First-principles data

Ag1 La1 O2 (R-3m) was studied in DFT-r2SCAN (remark: doubtful), where its hole mass (harmonic mean over directions) equals 3.064 m_e.
Al1 B5 N6 (Cm) was studied in GFN1-xTB (tight binding) (remark: doubtful), where its hole mass (harmonic mean over directions) equals 2.195 m_e.
When GaN (P63mc) is measured, the hole mass is 0.6 m_e (density-of-states). zinc-blende gallium mononitride (F-43m) was studied in DFT-r2SCAN, where its hole mass (harmonic mean over directions) equals 0.366 m_e.
Within TPSS, a sheet of SnS2 (+4% biaxial strain in its plane) is found to have a hole mass (harmonic mean over directions) of 1.976 m_e, an energy relative to the unstrained cell of 28.70 meV/atom and a mean in-plane stress, positive in tension of 2.873 N/m.